LaNi3Zn2 (space group Cmmm)
functional: MACE-MPA-0 (machine-learned potential)
formation energy per atom: -0.35 eV/atom